First-principles data

Crystal  Case  Theory  Remark  E_sol (from bixbyite Y2O3, releasing m-HfO2) [eV per Y]
vacuum-separated HfO2 (111) slab containing 6 cation planes and constructed from the non-centrosymmetric orthorhombic structure (space group Pca2_1)  polar axis c, 1 OH⁻ on the positive face and 1 H⁺ on the negative face, with 2 Y for Hf and 1 O vacancy per 45 Å² cell, dopants in the outermost cation layer at the negative face  r2SCAN on r2SCAN+rVV10 geometries  not checked against measurements; includes a lasting rearrangement of the host  -0.471
a free-standing (-111) film of 6 cation layers cut from monoclinic (P21/c) Hf0.5Zr0.5O2  Hf and Zr in alternate planes, with 2 H2O taken up on each face, doped with 2 Y for Hf and 1 O vacancy per 44 Å² cell, dopants in the outermost cation layer at the face with the higher vacuum level before doping  LDA on r2SCAN+rVV10 geometries  not checked against measurements  -0.226